DFT results

Compound	Space group	Functional	Remark	Interband spacing to the next-higher band at the electron band edge [eV]	Minimum energy separation to the next conduction band for states near the CBM [eV]
InF3	R-3c	r2SCAN+rVV10	or more	5.00	5.00